Within optB88-vdW, a substitutional N impurity at the S site (NS) (site 1 of 4) in MoWS2Se2 in P3m1 (substituted fraction x = 1/12) is found to have a theoretical electronic gap between occupied and empty levels of 0.000 eV. A substitutional Sb impurity at the Te site (SbTe) (site 4 of 5) in ZnCd5SeTe5 in P3m1 (substituted fraction x = 1/15) was studied in HSEsol, where its theoretical electronic gap between occupied and empty levels equals 0.000 eV. Within HSE03, a substitutional vanadium impurity at the Ti site in TiSrO3 in Pm (substituted fraction x = 1/6) is found to have a theoretical electronic gap between occupied and empty levels of 1.687 eV, a net magnetic moment of the simulation cell (spin only) of 1 Bohr magnetons and a largest on-site spin moment of 0.752 Bohr magnetons. Within DFT (PBEsol), a substitutional N impurity at the O site (NO) (next to 2 Nb) in NbFePb2O6 in Pmm2 (16.7% N doping) (remark: not the ground state; doubtful: the moment doesn't fit the electron count, so bands are partly filled on this k-mesh) is found to have a theoretical electronic gap between occupied and empty levels of 0.000 eV.